Computed values

When V3Mn2Fe in P4/mmm is calculated with r²SCAN, the minimum vanadium–iron bond distance d_min is 2.57 Å and the minimum vanadium–manganese bond distance d_min is 2.58 Å.
We ran r2SCAN+rVV10 on SrCaAg2I6 in R-3 and found that its unsigned quadrupole coupling constant (QCC) of I is 360 MHz and its highest pure quadrupole resonance frequency of iodine is 98.8 MHz.
When C₁₈H₁₆FNO₂S₂ in #2 is calculated with r2SCAN+rVV10, the number of electrons in occupied 2p states per C atom is 2.8, the C 2p-band center vs. VBM (occupied states) is -4.88 eV, the number of electrons in occupied 1s states per H atom is 0.7, the H 1s-band center vs. VBM (occupied states) is -5.51 eV, the number of electrons in occupied 2p states per O atom is 4.8 and the O 2p-band center vs. VBM (occupied states) is -3.50 eV.
When Ca₂Zn₆Sn in #164 is calculated with r²SCAN, the unscreened plasma energy of the conduction electrons is 4.68 eV, the ħω of the lowest plasmon is 12.20 eV, the Q_LSP (−ε′/ε″) at 633 nm is 0.92, the αs (opaque sample) is 28 %, the luminous transmittance of a 10 nm thick film is 22 % and the width of the energy range where the principal components of Re ε differ in sign is 0.00 eV.